Formula, Space group, Method, Remark, Result
MgSnAs2, "Pna21, orthorhombic", r2SCAN+D3(BJ), doubtful, mean electronic relative permittivity 9.267; long-wavelength refractive index (mean over directions) 3.044
Si5Ge, "P21, monoclinic", PBEsol, -, mean electronic relative permittivity 26.02; long-wavelength refractive index (mean over directions) 5.101
LaScCu2O4, "P-3m1, trigonal", EV93, -, mean electronic relative permittivity 5.330; long-wavelength refractive index (mean over directions) 2.309; birefringence (extraordinary less ordinary index) -0.131
Ca2Mg4Te3S3, "C2/m, monoclinic", r²SCAN, -, mean electronic relative permittivity 5.764; long-wavelength refractive index (mean over directions) 2.401